Crystal, Space group, System, Functional, Remark, b(¹⁸³W) (hyperfine tensor with A∥ = a + 2b) [MHz]
HfZrO4, Pc, "F on O's site next to W on Hf's site, polar orthorhombic phase, Hf and Zr in alternate (001) planes, charge +1, spin 1, on the O site with 2 Hf and 1 Zr at a mean 2.11 Å, about C1 symmetry, nucleus: W with 6 O at 2.02 to 2.22 Å and 1 F at 2.14 Å, part of the defect and with the most spin", PBEsol on HSE06 geometries, "transition-metal guests' couplings missed their lab check; the orbital term is left out, and may be large; the isotropic part lacks core polarization", 9.36
wurtzite aluminum nitride, No. 186, "substitutional W on the Al site (WAl), charge 0, spin 3/2, about Cs symmetry, nucleus: W with 4 N at 2.00 to 2.18 Å, part of the defect and with the most spin", PBEsol on HSE06 geometries, "transition-metal guests' couplings missed their lab check; the ground state is unsure; the orbital term is left out, and may be large; the isotropic part lacks core polarization", 17.9